crystal	system	method	remark	trap level Et(+2/+1) above EV of monoclinic HfO2 [eV]
near-interface V_O, monoclinic HfO2(001) on amorphous SiO2	m-HfO2 side of interface 1, defect-interface separation 1.5 Å	TASK	one site in one model; a lower state of another sort isn't counted; the same calculation in HSE06 missed its lab check	3.09